Computed values

bare (110) face of tungsten, reaction [C2H3O2]* + Hf(OiPr)4 → OiPr* + [C2H3O2]Hf(OiPr)3* (Hf(OiPr)4 = tetraisopropoxohafnium) at a full inhibitor layer of acetic acid (bound by AcOH → C2H3O2* + ½ H2; 7.4 per nm²), 1.48 nm² supercell, gas pressure 10 Pa by transition-state theory on rev-vdW-DF2//r2SCAN+rVV10 (remark: not checked against measurements; from a constrained structure, not a true saddle; the final products' energy is unknown; with estimated vibrations) -> log10 of the site-normalized net reaction rate in s⁻¹ at 150 °C, with competing channels neglected -85.2, log10 of the site-normalized net reaction rate in s⁻¹ at 250 °C, with competing channels neglected -70.0, log10 of the site-normalized net reaction rate in s⁻¹ at 350 °C, with competing channels neglected -59.7